First-principles data

Crystal & Method & Shortest interatomic distance across the interface [Å] & Potential step due to the interface dipole [eV] \\
\hline
Pbcn Mo2C(010) on R-3m B6P(10-11) & r²SCAN+rVV10 & 1.63 & -1.36 \\
trigonal PtSe$_{2}$ (0001) on top of cubic SnTe (100) & r²SCAN+rVV10 & 3.27 & 0.63 \\
face-centered cubic Pd (111) on top of rhombohedral Ge$_{4}$As$_{2}$Te$_{7}$ (0001) & r²SCAN+rVV10 & 2.50 & 0.75 \\
tetragonal TiSb$_{2}$ (101) on top of tetragonal HgCdTe$_{2}$ (100) [zincblende (110)] & r²SCAN+rVV10 & 2.75 & -0.22 \\
cubic PrH$_{2}$ (111) on top of orthorhombic TaVO$_{5}$ (010) & r²SCAN+rVV10 & 2.07 & -3.35 \\
hexagonal Ti (0001) on top of rhombohedral AlF$_{3}$ (01-12) & r²SCAN+rVV10 & 2.07 & -1.21 \\
tetragonal Mo$_{5}$Si$_{3}$ (110) on top of monoclinic LaNbO$_{4}$ (110) & r²SCAN+rVV10 & 2.07 & 2.64 \\
I41/amd Zr9S2(001) on Fm-3m NaI(100) & r²SCAN+rVV10 & 2.98 & 0.90 \\
cubic MgAu (110) on top of cubic BAs (110) & r²SCAN+rVV10 & 2.28 & -1.09 \\
Cu3Au-type VIr$_{3}$ (100) on top of tetragonal Cu$_{2}$ZnSiTe$_{4}$ (001) & r²SCAN+rVV10 & 2.61 & 0.57 \\
monoclinic Nb$_{2}$Se$_{3}$ (10-1) on top of tetragonal BaTiO$_{3}$ (110) & r²SCAN+rVV10 & 2.14 & 0.67 \\
P6/mmm YSi2(11-20) on I41/a SrMoO4(112) & r²SCAN+rVV10 & 2.38 & 0.18 \\